Computed values

[DFT-HSE06] L12 FePd3 in Pm-3m, (311) surface, 6.9 Å film (remark: doubtful: it includes the strain energy of another functional's geometry): surface energy = 1.64 J/m²
[DFT-PBEsol] monoclinic SrCa5Te6 in #12, substitutional Se on the Te site (Se_Te) (site 1 of 2), sublattice concentration 1/18: calculated widest gap near the Fermi level = 1.395 eV, calculated gap between filled and empty levels = 1.395 eV
[DFT-r2SCAN] hexagonal Hf4SnC2Se in #187, (11-20)-oriented surface, 6.7 Å thick film: mean distance to the nearest neighbour = 2.353 Å, distance between the film's outermost nuclei = 5.933 Å, shortest distance between two atoms = 2.157 Å
[MACE-MPA-0 (machine-learned potential)] rhombohedral NiAg2Cu4 in #160, (11-20)-oriented surface, 6.6 Å thick film: surface energy = 1.09 J/m²
[SCAN] trigonal IrAl6Si2 in #157, substitutional Pt on the Ir site (Pt_Ir), sublattice concentration 1/6 (remark: doubtful: it includes the strain energy of another functional's geometry): substitution energy = -0.24 eV
[DFT-r2SCAN] Pb4SnSeTe4 in I4mm: mean electron mass = 0.33 electron masses
[HSE06+D3] ZrICl in C2/m, sheet, 2 layers: calculated smallest direct gap = 1.212 eV
[DFT-PBEsol] monoclinic Ni3Ag6In2 in #12: density of states within about 0.4 eV of the Fermi level = 0.536 states/eV per atom